pyrochlore Sn2Yb2O7 by r2SCAN => saturation magnetic polarisation J_s 0.17 T
Sr2K4SiP4 in Cc, monoclinic by r2SCAN+rVV10 => n-type DOS effective mass 0.36 m0, effective density of states for electrons at room temperature 5.4e+18 per cm³, energy difference between the first and second conduction bands 1.01 eV, effective mass of holes 3.7 m0, effective hole mass for density of states calculations 3.0 m0, N_V (300 K) 1.3e+20 per cm³
C17H19N in P-1 by r2SCAN+rVV10 => n-type DOS effective mass 2.4 m0, effective density of states for electrons at room temperature 9.5e+19 per cm³, energy difference between the first and second conduction bands 0.06 eV, effective mass of holes 8.5 m0, effective hole mass for density of states calculations 7.1 m0, N_V (300 K) 4.7e+20 per cm³
Fe4MoHf5 in P4/mmm, tetragonal by r2SCAN => volume 16.1 Å³/atom
MoSe4Cl in P-1, triclinic by r2SCAN+rVV10 shifted to the HSE06 gap => n(589 nm) at 61° from c 3.03, refractive index at 589 nm for light polarized at 10° to a 3.62, refractive index n at 35° from [010] (λ = 589 nm) 3.78
Tb2OS2 in P21/c, monoclinic by r2SCAN => compression modulus 98 GPa
AgCaP3O9 in P-1, triclinic by HSE06 => computed bandgap 5.06 eV
PdTi2N in P63/mmc, hexagonal by r2SCAN => 400–700 nm absorption cross section per volume of a sphere in water in the small-particle limit 15 μm²/μm³, 700–1350 nm absorption cross section per volume of a sphere in water in the small-particle limit 5.0 μm²/μm³